formula & case & theory & remark & result \\
\hline
step in which adsorbed CH3C(CH)CH2 and adsorbed O react to give adsorbed CH3C(CH)CH and adsorbed OH on Mo(321) & - & harmonic transition-state theory on r²SCAN+rVV10//rev-vdW-DF2 & the same calculation in rev-vdW-DF2 missed its lab check on barriers & log10 of the forward reaction rate per site in s⁻¹ at unit coverages and 200 °C 2.5; log10 of the forward reaction rate per site in s⁻¹ at unit coverages and 300 °C 4.3; log10 of the forward reaction rate per site in s⁻¹ at unit coverages and 400 °C 5.6; log10(k_rev/s⁻¹) at 300 °C, per site at unit coverages 4.4 \\
the reaction Ta(NH2)* → Ta(NH)* + H* on N-terminated ε-TaN(10-11) & - & harmonic transition-state theory on RPBE//rev-vdW-DF2 & - & decadic logarithm of the forward rate coefficient in s⁻¹ at 200 °C 4.2; decadic logarithm of the forward rate coefficient in s⁻¹ at 300 °C 5.8; decadic logarithm of the forward rate coefficient in s⁻¹ at 400 °C 7.0; log10(k_rev/s⁻¹) at 300 °C, per site at unit coverages -2.7 \\
*IrO(CH2CHCH2) → *Ir(CH2CHCH2) + *O over Ir(111) & - & harmonic transition-state theory on r²SCAN+rVV10//rev-vdW-DF2 & the same calculation in rev-vdW-DF2 missed its lab check on barriers & decadic logarithm of the forward rate coefficient in s⁻¹ at 200 °C 8.9; decadic logarithm of the forward rate coefficient in s⁻¹ at 300 °C 9.7; decadic logarithm of the forward rate coefficient in s⁻¹ at 400 °C 10.3; log10(k_rev/s⁻¹) at 300 °C, per site at unit coverages 7.3 \\
reaction Si2Cl6* → 2 SiCl3* on Si-terminated NbSi2(10-12) precovered with 3.9 CH3O per nm² & 1.53 nm² surface supercell & harmonic transition-state theory on rev-vdW-DF2 & this method missed its lab check on clean surfaces' barriers; the surface itself rearranges; the layer rearranges into a higher form than its reference, and a lower one may exist; an adsorbed state may be short-lived; only an estimate, as no saddle converged; may be too fast, as any rise to the separated fragments isn't counted & decadic logarithm of the forward rate coefficient in s⁻¹ at 200 °C 4.3; decadic logarithm of the forward rate coefficient in s⁻¹ at 300 °C 5.8; decadic logarithm of the forward rate coefficient in s⁻¹ at 400 °C 6.9 \\
the reaction Ru(CH3)Cp(CO)2* → RuCp(CO)2* + CH3* on Ru(0001) & - & harmonic transition-state theory on optB88-vdW//rev-vdW-DF2 & the same calculation in rev-vdW-DF2 missed its lab check on barriers; it probably has a faster way to split & decadic logarithm of the forward rate coefficient in s⁻¹ at 200 °C 9.1; decadic logarithm of the forward rate coefficient in s⁻¹ at 300 °C 9.8; decadic logarithm of the forward rate coefficient in s⁻¹ at 400 °C 10.3; log10(k_rev/s⁻¹) at 300 °C, per site at unit coverages -0.7; log10 of the reactive sticking coefficient at 300 °C 0.0 \\
the reaction CH3NH2* → CH2NH2* + H* on N/Ti-terminated TiN(100) & - & harmonic transition-state theory on rev-vdW-DF2 & this method missed its lab check on barriers & decadic logarithm of the forward rate coefficient in s⁻¹ at 200 °C -3.4; decadic logarithm of the forward rate coefficient in s⁻¹ at 300 °C -0.7; decadic logarithm of the forward rate coefficient in s⁻¹ at 400 °C 1.2; log10(k_rev/s⁻¹) at 300 °C, per site at unit coverages 7.6; log10 of the reactive sticking coefficient at 300 °C -9.0 \\
HCN* dissociation to CH* + N* over the hexagonal MoSi2(10-11) surface with Si termination & - & harmonic transition-state theory on RPBE//rev-vdW-DF2 & a much lower path may exist & decadic logarithm of the forward rate coefficient in s⁻¹ at 200 °C -2.7; decadic logarithm of the forward rate coefficient in s⁻¹ at 300 °C 0.2; decadic logarithm of the forward rate coefficient in s⁻¹ at 400 °C 2.2; log10(k_rev/s⁻¹) at 300 °C, per site at unit coverages -0.2; log10 of the reactive sticking coefficient at 300 °C -7.8 \\
reaction Rh(CH2CHCHCH2)(Cp)* + O* → Rh(CH2CHCCH2)(Cp)* + OH* on Rh(111) & - & harmonic transition-state theory on RPBE//rev-vdW-DF2 & - & log10 of the forward reaction rate per site in s⁻¹ at unit coverages and 200 °C -4.8; log10 of the forward reaction rate per site in s⁻¹ at unit coverages and 300 °C -1.8; log10 of the forward reaction rate per site in s⁻¹ at unit coverages and 400 °C 0.3; log10(k_rev/s⁻¹) at 300 °C, per site at unit coverages -5.1 \\
elementary step MoO2(NH3)Br* → MoO2Br* + NH3* on the Mo/N termination of β-Mo2N(001) & - & harmonic transition-state theory on r²SCAN+rVV10//rev-vdW-DF2 & the same calculation in rev-vdW-DF2 missed its lab check on barriers & decadic logarithm of the forward rate coefficient in s⁻¹ at 200 °C 5.3; decadic logarithm of the forward rate coefficient in s⁻¹ at 300 °C 6.6; decadic logarithm of the forward rate coefficient in s⁻¹ at 400 °C 7.5 \\
reaction cyclo[CH(SiH)CHCHCHCH]* → (Cp)* + SiH* on Sc/Si-terminated ScSi(010) (axes c < a < b) & - & harmonic transition-state theory on rev-vdW-DF2 & this method missed its lab check on barriers; the program warned about an electronic state; the saddle has no imaginary mode on a rigid slab & decadic logarithm of the forward rate coefficient in s⁻¹ at 200 °C 9.8; decadic logarithm of the forward rate coefficient in s⁻¹ at 300 °C 10.3; decadic logarithm of the forward rate coefficient in s⁻¹ at 400 °C 10.6; log10(k_rev/s⁻¹) at 300 °C, per site at unit coverages -1.9 \\
*CH2CCH → *CH2CC + *H over Cu(111) & - & harmonic transition-state theory on optB88-vdW//rev-vdW-DF2 & the same calculation in rev-vdW-DF2 missed its lab check on barriers & decadic logarithm of the forward rate coefficient in s⁻¹ at 200 °C -1.2; decadic logarithm of the forward rate coefficient in s⁻¹ at 300 °C 1.3; decadic logarithm of the forward rate coefficient in s⁻¹ at 400 °C 3.1; log10(k_rev/s⁻¹) at 300 °C, per site at unit coverages 4.6 \\
elementary step SiH3SiH* → SiH3* + SiH* on the Ru/Si-terminated (110) surface of RuSi in the CsCl structure type & - & harmonic transition-state theory on optB88-vdW//rev-vdW-DF2 & the same calculation in rev-vdW-DF2 missed its lab check on barriers; a bond is so stretched that an adsorbate may be little more than its pieces & decadic logarithm of the forward rate coefficient in s⁻¹ at 200 °C 6.3; decadic logarithm of the forward rate coefficient in s⁻¹ at 300 °C 7.4; decadic logarithm of the forward rate coefficient in s⁻¹ at 400 °C 8.2 \\
reaction TiCp2* + H* → Ti(Cp)* + CpH* on Al-terminated Al3Ti(110) & - & harmonic transition-state theory on r²SCAN+rVV10//rev-vdW-DF2 & the same calculation in rev-vdW-DF2 missed its lab check on barriers; a bond is so stretched that an adsorbate may be little more than its pieces; a lower path, on which other bonds change too, may exist; the barrier may be far too high, as the path may not begin at the reactant's lowest pose; the path may not begin at the reactant's pose; DFT didn't follow the whole path & log10 of the forward reaction rate per site in s⁻¹ at unit coverages and 200 °C 4.6; log10 of the forward reaction rate per site in s⁻¹ at unit coverages and 300 °C 6.0; log10 of the forward reaction rate per site in s⁻¹ at unit coverages and 400 °C 6.9 \\
elementary step CH2NH2* → CH2* + NH2* on NiSi(111) with mixed Ni/Si termination & - & harmonic transition-state theory on RPBE//rev-vdW-DF2 & - & decadic logarithm of the forward rate coefficient in s⁻¹ at 200 °C 2.5; decadic logarithm of the forward rate coefficient in s⁻¹ at 300 °C 4.4; decadic logarithm of the forward rate coefficient in s⁻¹ at 400 °C 5.8; log10(k_rev/s⁻¹) at 300 °C, per site at unit coverages -3.7 \\
the reaction N2O* → N2* + O* on Ni(111) & - & harmonic transition-state theory on RPBE//rev-vdW-DF2 & the reactant is unbound in this method, so this means little & decadic logarithm of the forward rate coefficient in s⁻¹ at 200 °C 11.4; decadic logarithm of the forward rate coefficient in s⁻¹ at 300 °C 11.6; decadic logarithm of the forward rate coefficient in s⁻¹ at 400 °C 11.8 \\
dissociation of adsorbed C2H4 into CH2CH* and H* on Si-terminated Mo3Si(110) & - & harmonic transition-state theory on rev-vdW-DF2 & this method missed its lab check on barriers & decadic logarithm of the forward rate coefficient in s⁻¹ at 200 °C 6.7; decadic logarithm of the forward rate coefficient in s⁻¹ at 300 °C 7.7; decadic logarithm of the forward rate coefficient in s⁻¹ at 400 °C 8.4; log10(k_rev/s⁻¹) at 300 °C, per site at unit coverages 8.6; log10 of the reactive sticking coefficient at 300 °C -2.3 \\